| crystal | space group | functional | result |
|---|---|---|---|
| SnAg8Mg2 | C2/m | DFT (r2SCAN) | average net Bader charge per Mg atom 1.55 e; average net Bader charge per Ag atom -0.42 e; average net Bader charge per Sn atom 0.28 e |
| Ra3Sc2UO9 | P-3m1 | DFT (r2SCAN) | average net Bader charge per Ra atom 1.61 e; average net Bader charge per Sc atom 2.08 e; average net Bader charge per U atom 2.90 e; average net Bader charge per O atom -1.32 e |
| Sn4RbS8 | C2/m | r2SCAN+rVV10 | average net Bader charge per Rb atom 0.87 e; average net Bader charge per Sn atom 1.62 e; average net Bader charge per S atom -0.92 e |
| Sr2B5O10H | P21/c | DFT (r2SCAN) | average net Bader charge per Sr atom 1.69 e; average net Bader charge per H atom 0.56 e; average net Bader charge per B atom 2.43 e; average net Bader charge per O atom -1.61 e |